Calculated properties

Formula  Case  Theory  Remark  Result
gaseous PtF4  name: platinum tetrafluoride  ωB97X-D3(BJ)  -  q_Hirshfeld(Pt) 0.84 e; algebraically smallest Hirshfeld charge of an individual fluorine atom -0.25 e; most positive stockholder (Hirshfeld) charge of any F atom -0.17 e; Hirshfeld spin density on Pt 1.26; lowest integrated spin density on a single F atom (Hirshfeld partitioning) 0.12; highest F Hirshfeld spin population 0.25
gaseous Pt(allyl)2⁻  doublet, rearranged, anion of: bis(allyl)platinum  ωB97X-D3(BJ)  the ion is at best metastable  q_Hirshfeld(Pt) -0.12 e; Hirshfeld spin density on Pt 0.62
gaseous PtI4⁺  doublet, rearranged, cation of: platinum tetraiodide  ωB97X-D3(BJ)  -  q_Hirshfeld(Pt) 0.06 e; algebraically smallest Hirshfeld charge of an individual iodine atom 0.15 e; most positive stockholder (Hirshfeld) charge of any I atom 0.32 e; Hirshfeld spin density on Pt 0.05; lowest integrated spin density on a single I atom (Hirshfeld partitioning) 0.03; highest I Hirshfeld spin population 0.44
gaseous PtCl4⁻  doublet, anion of: platinum tetrachloride  ωB97X-D3(BJ)  -  q_Hirshfeld(Pt) 0.34 e; algebraically smallest Hirshfeld charge of an individual chlorine atom -0.40 e; most positive stockholder (Hirshfeld) charge of any Cl atom -0.27 e; Hirshfeld spin density on Pt 0.66; lowest integrated spin density on a single Cl atom (Hirshfeld partitioning) -0.01; highest Cl Hirshfeld spin population 0.18
gaseous PtI  name: platinum monoiodide  ωB97X-D3(BJ)  -  q_Hirshfeld(Pt) 0.21 e; q_Hirshfeld(I) -0.21 e; Hirshfeld spin density on Pt 0.94; Hirshfeld spin density on I 0.06
gaseous PtBr2⁺  doublet, cation of: platinum dibromide  ωB97X-D3(BJ)  a ground state's spin is unsure  q_Hirshfeld(Pt) 0.59 e; algebraically smallest Hirshfeld charge of an individual bromine atom 0.14 e; most positive stockholder (Hirshfeld) charge of any Br atom 0.26 e; Hirshfeld spin density on Pt 0.48; lowest integrated spin density on a single Br atom (Hirshfeld partitioning) 0.11; highest Br Hirshfeld spin population 0.41
gaseous Pt(C2H4)(CO)3⁺  doublet, cation of: tricarbonyl(ethylene)platinum  ωB97X-D3(BJ)  -  q_Hirshfeld(Pt) 0.35 e; ethylene ligand charge (Hirshfeld) 0.18 e; least positive Hirshfeld partial charge among the CO ligands 0.15 e; highest Hirshfeld charge on any carbonyl ligand 0.16 e; Hirshfeld spin density on Pt 0.42; Hirshfeld spin population on the ethylene ligand 0.21
gaseous Pt(MeCp)Me2⁺  singlet, cation of: dimethyl(methylcyclopentadienyl)platinum  ωB97X-D3(BJ)  -  q_Hirshfeld(Pt) 0.56 e; net Hirshfeld charge on the C₅H₄Me ligand 0.52 e; net Hirshfeld charge of each methyl (CH3) ligand -0.03 e
gaseous Pt(CO)2(PF3)⁺  doublet, cation of: dicarbonyl(trifluorophosphine)platinum  ωB97X-D3(BJ)  -  q_Hirshfeld(Pt) 0.31 e; Hirshfeld group charge per coordinated carbonyl 0.18 e; PF3 ligand charge (Hirshfeld) 0.33 e; Hirshfeld spin density on Pt 0.61; Hirshfeld spin population on each CO ligand 0.11; Hirshfeld spin population on the trifluorophosphine ligand 0.17
gaseous Pt(MeCp)Me3  name: trimethyl(methylcyclopentadienyl)platinum  ωB97X-D3(BJ)  -  q_Hirshfeld(Pt) 0.49 e; net Hirshfeld charge on the C₅H₄Me ligand -0.09 e; net Hirshfeld charge of each methyl (CH3) ligand -0.13 e
gaseous Pt(CO)2(PF3)  name: dicarbonyl(trifluorophosphine)platinum  ωB97X-D3(BJ)  -  q_Hirshfeld(Pt) 0.08 e; Hirshfeld group charge per coordinated carbonyl -0.04 e; PF3 ligand charge (Hirshfeld) 0.00 e
gaseous Pt(cod)⁺  doublet, cation of: (1,5-cyclooctadiene)platinum  ωB97X-D3(BJ)  -  q_Hirshfeld(Pt) 0.49 e; Hirshfeld charge on the 1,5-cyclooctadiene ligand 0.51 e; Hirshfeld spin density on Pt 0.71; Hirshfeld spin population on the 1,5-cyclooctadiene ligand 0.29